Computed values

r2SCAN+rVV10 on rescaled rev-vdW-DF2 geometries run on substitutional Mo impurity at a lattice site 1.9 Å beneath the (100) surface of Pd (remark: the same calculation in rev-vdW-DF2 missed its lab check on pure metals) finished: substitution energy (Mo taken from solid Mo, Pd returned to solid Pd) = -1.40 eV, segregation energy (from the like site 3.9 Å deep, negative if this site is favored) = -0.11 eV